Computed values

crystal & method & remark & result \\
\hline
P213 CoSi(100) on Pm-3m SrTiO3(100) & r2SCAN+rVV10 & - & shortest distance across 1.70 Å; interface dipole 0.333 eV \\
Al(001)/CaF$_{2}$(111) (fluorite structure) stack & r2SCAN+rVV10 & this method failed a lab check: a work of adhesion's change between two substrates & work of separation 0.350 J/m²; work of adhesion (at most twice the metal's surface energy) 0.350 J/m²; contact angle 135 degrees \\
InSe(0001) (R3m) grown on Ag$_{2}$O$_{3}$(110) (Fdd2) & r2SCAN+rVV10 & - & work of separation 1.01 J/m²; shortest distance across 1.72 Å; interface dipole -1.44 eV \\
film of YF$_{3}$(010) (Pnma) on CsPbBr$_{3}$(100) (Pm$\bar{3}$m) & r2SCAN+rVV10 with HSE06 band edges & - & valence offset (film less substrate) -5.69 eV; conduction offset (film less substrate) 3.60 eV \\
BP(110) (F$\bar{4}$3m) grown on Ca$_{3}$AsN(100) (Pnma) & r2SCAN+rVV10 & - & work of separation 0.856 J/m²; shortest distance across 3.01 Å; interface dipole 2.74 eV \\
Ba$_{2}$BiSbO$_{6}$(11$\bar{2}$0) (R$\bar{3}$) grown on CuInSe$_{2}$(110) (I$\bar{4}$2d) & r2SCAN+rVV10 & - & work of separation 0.606 J/m²; shortest distance across 2.02 Å; interface dipole -0.840 eV \\
I-4 Cu2ZnGeTe4(001) on Pm-3m BaSnO3(100) & r2SCAN+rVV10 & - & work of separation 1.38 J/m²; shortest distance across 1.98 Å; interface dipole 0.575 eV \\
Ta$_{3}$Rh on top of amorphous SiO$_{2}$ & r2SCAN with HSE06 band edges & a learned potential made the glass; doubtful & hole barrier 5.25 eV \\
Fm-3m Au(111) on Fm-3m TbN(100) & r2SCAN+rVV10 & - & shortest distance across 2.36 Å; interface dipole 2.18 eV \\
TaRu(110) (P4/mmm) grown on ZrSi(111) (Cmcm) & r2SCAN+rVV10 & - & work of separation 3.92 J/m²; shortest distance across 2.55 Å; contact potential 0.456 eV \\
film of Li$_{2}$S(110) (Fm$\bar{3}$m) on Ba$_{2}$ZrO$_{4}$(001) (I4/mmm), lattice match 2 & r2SCAN+rVV10 with HSE06 band edges & - & valence offset (film less substrate) 0.348 eV; conduction offset (film less substrate) 0.0625 eV \\
I4/mmm In(110) on C2/m CoGe(110) & r2SCAN+rVV10 & - & work of separation 2.53 J/m²; shortest distance across 2.61 Å; contact potential -0.699 eV \\
Cmc21 MoP2(111) on P212121 BaSiO3(001) & r2SCAN+rVV10 with HSE06 band edges & this method failed a lab check: a barrier's change between two metals on one substrate & electron barrier 2.79 eV; hole barrier 3.67 eV \\
InAs–Zn$_{0.5}$Cd$_{0.5}$S$_{0.125}$Se$_{0.4375}$Te$_{0.4375}$ heterointerface, coherently strained to (110)-oriented InAs & HSE06 with spin–orbit coupling & - & hole barrier from the first layer into the second 0.417 eV; calculated first layer's gap 0.300 eV; calculated second layer's gap 1.36 eV \\
Tc$_{3}$Ni on top of amorphous Al$_{2}$O$_{3}$ & r²SCAN & a learned potential made the glass; this method failed a lab check: effective work function on HfO₂ & effective work function 4.32 eV \\
amorphous SiO2/HfO2 with an oxide layer of 50% Bi and 50% Na & r²SCAN & a learned potential made the glass & threshold shift -1.27 V; added thickness 2.36 Å; energy per cation from its crystalline oxide -0.872 eV \\